{"compound": "ordered Sr₀.₅Ca₀.₅MoO₄", "space_group": "I4̄, tetragonal", "method": "hybrid DFT (HSE06)", "cell volume per atom [Å^3/atom]": 14}
{"compound": "ordered PbSe₀.₅Te₀.₅", "space_group": "Pmmn, orthorhombic", "system": "neutral interstitial F, relative to the pure elements, supercell of 32 atoms", "method": "DFT-LDA", "remark": "doubtful: it includes the strain energy of another functional's geometry", "ΔEf [eV]": -2.5}
{"compound": "intermetallic Ti₂PtAl₃", "space_group": "P6₃/mmc, hexagonal", "system": "(101̄0) facet, 8.9 Å thin film", "method": "DFT (r2SCAN)", "D(E) averaged from about 0.2 eV below to about 0.2 eV above EF [states/eV per atom]": 0.649, "spin polarisation in the vicinity of the Fermi level [%]": -10.34, "largest local spin magnetic moment μ_spin [μ_B]": 0.830}
{"compound": "ordered In₀.₅Al₀.₅P₀.₇₅As₀.₂₅", "space_group": "Fmm2, orthorhombic", "system": "neutral In self-interstitial, 32-atom simulation cell", "method": "DFT (r2SCAN)", "maximum host-atom displacement Δr_max [Å]": 0.245}
{"compound": "intermetallic Ca₂PtPd", "space_group": "Fm3̄m, cubic", "system": "(110) facet, 4.9 Å thin film", "method": "SevenNet-l3i5 (machine-learned potential)", "specific surface energy [J/m²]": 0.4}
{"compound": "chromium molybdenum boride (CrMo₃B₄)", "space_group": "Cm, monoclinic", "method": "DFT (PBEsol)", "calculated band-gap energy [eV]": 0.0}
{"compound": "intermetallic CaNiGa₄", "space_group": "Pmma, orthorhombic", "system": "neutral Ga vacancy (next to 2 Ca, 8 Ga and 2 Ni), 24-atom simulation cell", "method": "DFT (PBEsol)", "D(E) averaged from about 0.4 eV below to about 0.4 eV above EF [states/eV per atom]": 0.279}
{"compound": "C15 V₂Ta", "space_group": "Fd3̄m, cubic", "system": "substitutional Sc on the vanadium site, 1/16 substitution", "method": "hybrid DFT (HSE06)", "D(E) averaged from about 0.4 eV below to about 0.4 eV above EF [states/eV per atom]": 0.985}
{"compound": "MnSn", "space_group": "P6/mmm", "system": "(10-10) surface, 12.3 Å film", "method": "DFT (r2SCAN)", "WF [eV]": 4.4}
{"compound": "Ca2Pd6Si", "space_group": "R-3m", "system": "(0001) surface, 20.2 Å film", "method": "HISS", "D(E) averaged from about 0.2 eV below to about 0.2 eV above EF [states/eV per atom]": 0.263}
{"compound": "CaZn2Si2", "space_group": "I4/mmm", "method": "DFT-LDA", "remark": "doubtful: it includes the strain energy of another functional's geometry", "formation energy per atom [eV atom⁻¹]": -0.3}
{"compound": "titanium gallium nitride (Ti₅Ga₂N₃)", "space_group": "R3̄m, rhombohedral", "system": "neutral Ti vacancy (site 3 of 3), 40-atom simulation cell", "method": "DFT (r2SCAN)", "D(E) averaged from about 0.4 eV below to about 0.4 eV above EF [states/eV per atom]": 0.405}
{"compound": "lead iron bismuth oxide (Pb₂FeBiO₆)", "space_group": "C2/m, monoclinic", "method": "DFT (PBEsol)", "remark": "not the ground state", "formation energy per atom [eV atom⁻¹]": -1.1}
{"compound": "AlB₂N₃", "space_group": "Pm, monoclinic", "system": "neutral B vacancy (site 1 of 4), 48-atom simulation cell", "method": "DSH", "calculated energy of the lowest unoccupied state relative to the highest occupied state [eV]": 3.066, "total magnetization of the cell [μ_B]": 3, "largest local spin magnetic moment μ_spin [μ_B]": 0.598}
{"compound": "Hf5TiC2N4", "space_group": "P-3m1", "system": "neutral Hf vacancy (site 1 of 3), 36-atom cell", "method": "HISS", "D(E) averaged from about 0.4 eV below to about 0.4 eV above EF [states/eV per atom]": 0.166}
{"compound": "intermetallic SrMgAgAl₂", "space_group": "Imm2, orthorhombic", "system": "neutral Sr vacancy, 25-atom simulation cell", "method": "DFT (r2SCAN)", "D(E) averaged from about 0.4 eV below to about 0.4 eV above EF [states/eV per atom]": 0.475}